DFT results

Ag2HgSiO4 (space group Pc) / SevenNet-l3i5 (machine-learned potential) / V/N: 15.1 Å³/atom
ordered Nb0.8Ta0.2N (space group I4/mmm) / PET-OMat-S (machine-learned potential) / elastic tensor component C44: 34.22 GPa / Voigt-Reuss-Hill Poisson ratio ν_VRH: 0.363
spinel FeNi2S4, (111) in-plane biaxial strain of +0.75% / DFT (PBEsol) / density of states N(E) averaged over approximately EF ± 0.4 eV: 0.552 states/eV per atom / strain energy per atom: 0.940 meV/atom / average in-plane stress (σxx + σyy)/2 (tensile > 0): 1.449 GPa
chromium cadmium telluride CrCdTe2 (space group R3m) / DFT (PBEsol) (remark: doubtful: it includes the strain energy of another functional's geometry) / formation energy per atom: 0.02 eV atom⁻¹